| Formula | Symmetry | System | Theory | Calculated bandgap energy [eV] |
|---|---|---|---|---|
| tetragonal C2HfN2Ti3(110) slab | P4mm | slab thickness = 4.4 Å | r2SCAN+SOC | 0.0 |
| monoclinic AsBa2GeN(010) slab | P2_1/m | slab thickness = 6.3 Å | HSE12 | 0.9 |